Calculated properties

A Ru-on-Si substitution in Ni2ZrSi2 (No. 139) (1 of 10 replaced) was studied in r2SCAN+rVV10+SOC, where its density of states within about 0.4 eV of the Fermi level equals 0.578 states/eV per atom.

YSi3 (No. 139) was studied in WC, where its density of states within about 0.4 eV of the Fermi level equals 0.384 states/eV per atom.

Ga4InMgO8 (No. 216) was studied in r2SCAN meta-GGA, where its density of states within about 0.4 eV of the Fermi level equals 0.092 states/eV per atom and its energy of mixing from MgGa5O8 and MgIn5O8 in the F-43m structure equals -0.623 meV/atom.

A P-on-Sb substitution in Zn2Ni9Sb (No. 123) (1 of 4 replaced) was studied in optPBE-vdW, where its density of states within about 0.4 eV of the Fermi level equals 1.047 states/eV per atom, its spin polarisation near the Fermi level equals -26.09 %, its net spin moment of the cell equals 9.089 μB and its largest spin moment on one atom equals 0.403 μB.